the MoIr–CdSe(0001) interface was studied in DFT (r2SCAN), where its energy per unit interface area equals 1.12 J/m^2.